GGA-PBEsol run on lautite (CuAsS), (001) slab, 8.0 Å thick film finished: average DOS within approximately ±0.2 eV of the Fermi level = 0.525 states/eV per atom
GGA-PBE run on hcp Ni, (10-10) slab, 12.9 Å thick film finished: average DOS within approximately ±0.2 eV of the Fermi level = 1.982 states/eV per atom, spin polarization near the Fermi level = -82.50 %, highest spin moment of any atom = 0.759 Bohr magnetons